Calculated properties

* bare Pt(111), one impact of a neutral 4 eV Xe atom, incident at 45° from the normal, on a line that passes 1.08 Å from Pt at the top and 1.87 Å from Pt at the top, slab at 0 K, depths below the host's highest atom, negative above it: r2SCAN molecular dynamics (remark: one trajectory, not a mean) nearest-neighbor distance dNN of the projectile at 1.3 fs 4.47 angstrom, nearest-neighbor distance dNN of the projectile at 27.2 fs 3.94 angstrom, nearest-neighbor distance dNN of the projectile at 53.6 fs 3.42 angstrom, nearest-neighbor distance dNN of the projectile at 80.1 fs 2.95 angstrom, nearest-neighbor distance dNN of the projectile at 107.4 fs 2.59 angstrom, nearest-neighbor distance dNN of the projectile at 137.1 fs 2.50 angstrom
* (0001) face of graphite, one impact of a neutral 48 eV Ar atom, incident along the normal, aimed at a point 0.1 Å from the highest C atom, on a line that passes 0.10 Å from C at the top and 1.36 Å from C at the top, slab at 0 K, depths below the host's highest atom, negative above it: r2SCAN molecular dynamics (remark: one trajectory, not a mean) nearest-neighbor distance dNN of the projectile at 39.2 fs 2.38 angstrom, nearest-neighbor distance dNN of the projectile at 75 fs 2.38 angstrom, nearest-neighbor distance dNN of the projectile at 88.9 fs 2.74 angstrom, nearest-neighbor distance dNN of the projectile at 102.8 fs 2.79 angstrom, nearest-neighbor distance dNN of the projectile at 128.6 fs 3.54 angstrom, nearest-neighbor distance dNN of the projectile at 140.9 fs 3.87 angstrom
* (2×1)-reconstructed silicon (100) surface with one bromine atom bonded to each dimer atom, one impact of a neutral 25 eV Ar atom, incident along the normal, on a line that passes 0.53 Å from Si 2.5 Å below the top and 1.39 Å from Si 3.8 Å below the top, slab at 0 K, depths below the host's highest atom, negative above it: r2SCAN molecular dynamics (remark: one trajectory, not a mean) nearest-neighbor distance dNN of the projectile at 464.7 fs 3.88 angstrom
* bare monoclinic HfO2(-111), one impact of a neutral 35 eV Ar atom, incident along the normal, on a line that passes 0.80 Å from O 1.2 Å below the top and 1.59 Å from Hf 1.2 Å below the top, slab at 0 K, depths below the host's highest atom, negative above it: r2SCAN molecular dynamics (remark: one trajectory, not a mean) nearest-neighbor distance dNN of the projectile at 40.1 fs 2.15 angstrom, nearest-neighbor distance dNN of the projectile at 79.4 fs 2.13 angstrom, nearest-neighbor distance dNN of the projectile at 119.8 fs 2.59 angstrom, nearest-neighbor distance dNN of the projectile at 175.9 fs 3.18 angstrom, nearest-neighbor distance dNN of the projectile at 211.9 fs 3.68 angstrom
* clean W(100), one impact of a neutral 8 eV He atom, target at 0 K, bombarded at normal incidence, line of incidence 1.46 and 1.59 Å from two W atoms in the top surface plane, depth zero at the highest host atom, negative on the vacuum side: r2SCAN molecular dynamics (remark: one trajectory, not a mean) nearest-neighbor distance dNN of the projectile at 0.7 fs 3.49 angstrom, nearest-neighbor distance dNN of the projectile at 4 fs 2.91 angstrom, nearest-neighbor distance dNN of the projectile at 7.4 fs 2.38 angstrom, nearest-neighbor distance dNN of the projectile at 10.9 fs 1.91 angstrom, nearest-neighbor distance dNN of the projectile at 14.9 fs 1.59 angstrom, nearest-neighbor distance dNN of the projectile at 20.5 fs 1.64 angstrom